{"formula": "HfZr2TiTe8", "sg": "P2/m", "xc": "rVV10", "remark": "without LO-TO splitting", "top zone-centre optical mode [cm^-1]": 222}
{"formula": "In2AlF6", "sg": "C2/m, #12", "xc": "SevenNet-0 (machine-learned potential)", "remark": "without LO-TO splitting", "top zone-centre optical mode [cm^-1]": 512}
{"formula": "Mg3GeS2Se2", "sg": "Cmmm", "xc": "PET-OMat-S (machine-learned potential)", "remark": "without LO-TO splitting", "top zone-centre optical mode [cm^-1]": 296}
{"formula": "C12H10N2Te2", "sg": "P1, #1", "case": "at p = 4.5 GPa", "xc": "rVV10", "remark": "doubtful: the cell isn't fully relaxed; without LO-TO splitting", "top zone-centre optical mode [cm^-1]": 3074}